{"formula": "Cu substituting for Al at the coincidence interface of Al-terminated θ-CuAl2(001) with N-terminated WC-type TaN(0001)", "case": "one antisite atom per 1.08 nm², matched at 3:15 surface cells, rotated by 15°, TaN strained by 0.1% and -3.7%", "xc": "r²SCAN", "remark": "not checked against measurements; an idealized interface, with no sites tried inside the TaN", "energy of the solute at its most stable segregation site minus that on a substitutional site in bulk CuAl₂ [eV]": -0.67}
{"formula": "Co substituting for Cu at the coincidence interface of Al-terminated θ-CuAl2(001) with TiN(001)", "case": "one solute atom per 0.72 nm², matched at 1:4 surface cells, rotated by 0°, TiN strained by 0.3% and 0.3%", "xc": "GGA-PBEsol", "remark": "not checked against measurements; an idealized interface, with no sites tried inside the TiN", "energy of the solute at its most stable segregation site minus that on a substitutional site in bulk CuAl₂ [eV]": -0.38}
{"formula": "Zn substituting for Al at the (211) twin boundary in θ-CuAl₂", "case": "one solute atom per 0.74 nm²", "xc": "RPBE", "remark": "not checked against measurements", "energy of the solute at its most stable segregation site minus that on a substitutional site in bulk CuAl₂ [eV]": -0.19}